Simulation summary

* Cu₅InSe₄ (#1): r²SCAN+rVV10 density 6.33 g/cm³, energy above competing phases 32 meV/atom, cohesive energy 3.68 eV/atom, states at Fermi level 0.00 per eV per atom
* Ti₇CrAl₂₄ (#123): DFT (r2SCAN) density 3.46 g/cm³, energy above competing phases 18 meV/atom, cohesive energy 4.22 eV/atom, states at Fermi level 0.40 per eV per atom
* InMoO (#113): DFT (r2SCAN) density 7.17 g/cm³, energy above competing phases 173 meV/atom, cohesive energy 4.53 eV/atom, states at Fermi level 0.33 per eV per atom
* YCu₃O₃ (#13): DFT (r2SCAN) density 5.72 g/cm³, energy above competing phases 48 meV/atom, cohesive energy 5.14 eV/atom
* LaYCu₂Te₅ (#10), without spin polarization: r²SCAN+rVV10 density 6.94 g/cm³, cohesive energy 4.17 eV/atom, states at Fermi level 0.361 per eV per atom
* MoO3 (I23): r²SCAN+U density 4.47 g/cm³, energy above competing phases -35 meV/atom; vs measured: MoO3 (Pnma): density 4.7 g/cm³ (given as relative density)
* Sr2Mo2N5 (Pmm2): DFT (r2SCAN) density 5.24 g/cm³, cohesive energy 5.20 eV/atom, states at Fermi level 0.279 per eV per atom
* NbMn₂ (#139), without spin polarization: r²SCAN+rVV10 density 8.63 g/cm³, cohesive energy 4.20 eV/atom, states at Fermi level 1.291 per eV per atom
* KMoO₂ (#2): DFT (r2SCAN) density 5.32 g/cm³, energy above competing phases 247 meV/atom, cohesive energy 4.79 eV/atom
* YGaMoO₆ (#33): DFT (r2SCAN) density 5.69 g/cm³, energy above competing phases 30 meV/atom, cohesive energy 5.94 eV/atom
* AlPO4 (P6222): DFT (r2SCAN) density 2.37 g/cm³, energy above competing phases 14 meV/atom, cohesive energy 5.90 eV/atom; vs measured: AlPO4 (berlinite, P3121): density 2.56 g/cm³
* NiIrCl₅ (#12): r²SCAN+U+rVV10 density 4.78 g/cm³, energy above competing phases 6 meV/atom